Formula; Symmetry; System; Method; Remark; Result
beta-SrHN; -; (010) facet, 9.7 Å film; vdW-DF-cx; -; E_vac − E_CBM 1.98 eV
magnesium platinum gallium oxide (Mg2PtGaO6); R3; Si_Ga defect, 1 in 4; r2SCAN+D3(BJ); -; energy of substitution -3.14 eV
lithium aluminum sulfide (Li5AlS4); P21/m; Mg_Al defect, 1 in 4; PBEsol; -; "calculated widest gap in the density of states around E_F 3.453 eV; calculated electronic gap between occupied and empty levels 0.000 eV"
AuSn4 intermetallic; I41/a; (110) facet, 8.8 Å film; r2SCAN; -; surface energy γ 0.34 J/m²
KLaTi2O6; Imm2; neutral La-on-K antisite, 40-atom cell; r2SCAN; -; "mean outward NN displacement Δr around the defect -0.080 Å; largest displacement of a host atom 0.118 Å"
Ba2Zn2AsSbF2; P4mm; neutral V_Zn defect, 32-atom cell, from the pure elements; MACE-MPA-0+D3(BJ) (machine-learned potential); -; E_f 1.53 eV
cobalt zirconium silicide (Co2ZrSi2); I4/mmm; -; r2SCAN; -; density of electronic states g(E) within roughly 0.4 eV on either side of the Fermi level 0.489 states/eV per atom
Ag4In intermetallic; R-3m; (10-11) facet, 5.1 Å film; LDA; -; work function φ 4.53 eV
InGa4P4As; Cm; (010) facet, 5.9 Å film; HSE06; -; surface energy γ 0.81 J/m²
Al6P3AsSb2; Pm; -; HSE06; -; "calculated widest gap in the density of states around E_F 1.373 eV; calculated electronic gap between occupied and empty levels 1.373 eV"
silver mercury aluminum telluride (AgHg2AlTe4); I-42m; Ga_Hg defect, 1 in 8; HSE06; -; "calculated widest gap in the density of states around E_F 0.534 eV; maximum site-projected spin moment 0.082 μB"
Mg2Cd2ZnS3Se2; Cm; -; vdW-DF3-opt1; doubtful: it includes the strain energy of another functional's geometry; ΔE_mix vs. Cm Cd4ZnS3Se2 and Cm Mg4ZnS3Se2 2.868 meV per atom
Ti2NiAl3 intermetallic; -; (10-10)-cut slab, about 9 Å thick (on the ordered crystal's own axes); HSE12; -; calculated VBM–CBM gap 0.00 eV
zeta-vanadium pentoxide; -; neutral H_i defect, 42-atom cell; DD-RSH-CAM; -; "calculated electronic gap between occupied and empty levels 3.785 eV; total spin moment m_s of the cell 1 μB; maximum site-projected spin moment 0.820 μB"
Y4BSe3; Cmmm; -; HSE06; -; volume per atom 22.9 Å3/atom
AgInSn; R3m; (11-20) surface, 6.7 Å film; r2SCAN+SOC; doubtful; density of electronic states g(E) within roughly 0.2 eV on either side of the Fermi level 0.249 states/eV per atom